First-principles data

We ran BEEF-vdW on rev-vdW-DF2 geometries on an ordered monolayer of the phosphonic acid C18H39O3P (R-PO(OH)2 → RPO3H* + ½ H2, R = octadecyl) on bare CoSi2(111), ending in a Si-Co-Si trilayer (4.1 molecules per nm², 2 per cell) (remark: not checked against measurements) and found that its work function of the uncoated surface is 5.37 eV.
We ran optB88-vdW on rev-vdW-DF2 geometries on an ordered monolayer of the thiol C4H10S (R-SH → RS* + ½ H2, R = butyl) on bare Re(0001) surface (surface density 5.08 molecules per nm², 1 in each cell) (remark: not checked against measurements; noisy by about 0.05 eV) and found that its work function of the uncoated surface is 5.25 eV.
When an ordered monolayer of the carboxylic acid C11H5F17O2 (R-COOH → RCOO* + ½ H2, R = 1H,1H,2H,2H-perfluorodecyl) on bare Pd(111) surface (surface density 2.54 molecules per nm², 1 in each cell) is calculated with BEEF-vdW on rev-vdW-DF2 geometries (remark: not checked against measurements; r2SCAN+rVV10's magnetism here may be an artefact), the work function of the uncoated surface is 5.47 eV.
When an ordered monolayer of the carboxylic acid C8H8O2 (R-COOH → RCOO* + ½ H2, R = benzyl) on bare Mo(110) surface (surface density 4.09 molecules per nm², 2 in each cell) is calculated with rev-vdW-DF2 (remark: not checked against measurements), the work function of the uncoated surface is 4.84 eV.
When an ordered monolayer of the thiol C11H24OS (R-SH → RS* + ½ H2, R = 11-hydroxyundecyl) on bare Ta(110) surface (surface density 4.35 molecules per nm², 1 in each cell) is calculated with optB88-vdW on rev-vdW-DF2 geometries (remark: not checked against measurements; noisy by about 0.05 eV), the work function of the uncoated surface is 4.99 eV.
When an ordered monolayer of the sulfonic acid C4H10O3S (R-SO3H → RSO3* + ½ H2, R = butyl) on pristine RuAl(110) (surface density 3.99 molecules per nm², 1 in each cell) is calculated with optB88-vdW on rev-vdW-DF2 geometries (remark: not checked against measurements; r2SCAN+rVV10's magnetism here may be an artefact; noisy by about 0.05 eV), the work function of the uncoated surface is 4.92 eV.
When an ordered monolayer of the thiol C11H25NS (R-SH → RS* + ½ H2, R = 11-aminoundecyl) on bare Ni(111) surface (surface density 5.5 molecules per nm², 2 in each cell) is calculated with optB88-vdW on rev-vdW-DF2 geometries (remark: not checked against measurements; noisy by about 0.05 eV), the work function of the uncoated surface is 5.39 eV.
We ran BEEF-vdW on rev-vdW-DF2 geometries on an ordered monolayer of the phosphonic acid C12H27O3P (R-PO(OH)2 → RPO3H* + ½ H2, R = dodecyl) on bare Ti(0001) surface (surface density 4.49 molecules per nm², 1 in each cell) (remark: not checked against measurements; r2SCAN+rVV10's magnetism here may be an artefact) and found that its work function of the uncoated surface is 4.53 eV.
We ran optB88-vdW on rev-vdW-DF2 geometries on an ordered monolayer of the alkyne C14H26 (R-C≡CH → RCC* + ½ H2, R = dodecyl) on bare Au(111) surface (surface density 4.58 molecules per nm², 1 in each cell) (remark: not checked against measurements; noisy by about 0.05 eV; without the herringbone reconstruction) and found that its work function of the uncoated surface is 5.46 eV.
When an ordered monolayer of the phosphonic acid C6H7O3P (R-PO(OH)2 → RPO3H* + ½ H2, R = phenyl) on bare Ir(111) surface (surface density 3.93 molecules per nm², 2 in each cell) is calculated with r2SCAN+rVV10 on rev-vdW-DF2 geometries (remark: not checked against measurements), the work function of the uncoated surface is 5.65 eV.
When an ordered monolayer of the phosphonic acid C8H19O3P (R-PO(OH)2 → RPO3H* + H*, R = octyl, H* on a surface anion) on pristine RuO₂(110) (surface density 5.1 molecules per nm², 2 in each cell) is calculated with optB88-vdW on rev-vdW-DF2 geometries (remark: not checked against measurements; r2SCAN+rVV10's magnetism here may be an artefact; noisy by about 0.05 eV), the work function of the uncoated surface is 5.75 eV.
We ran r2SCAN+rVV10 on rev-vdW-DF2 geometries on an ordered monolayer of the phosphonic acid C10H6F17O3P (R-PO(OH)2 → RPO3H* + ½ H2, R = 1H,1H,2H,2H-perfluorodecyl) on bare θ-TaN(0001), ending in Ta (surface density 3.84 molecules per nm², 2 in each cell) (remark: not checked against measurements) and found that its work function of the uncoated surface is 5.24 eV.